DFT-r2SCAN gives a two-dimensional structure of ordered Ta1.5Nb0.5CS2 a mean NN distance of 2.331 Å, a thickness between the outermost atoms of 5.583 Å, a unit-cell edge length a of 3.287 Å, a unit cell dimension b of 5.698 Å, a mean Nb–neighbor distance (6 nearest neighbors) of 2.374 Å and a mean Ta–neighbor distance (6 nearest neighbors) of 2.358 Å.
DFT-PBE predicts that the (110) surface of zinc-blende GaSb in F-43m (8.8 Å film) has a mean NN distance of 2.680 Å, a slab thickness between the outermost nuclei of 7.184 Å and a closest atom–atom distance of 2.667 Å.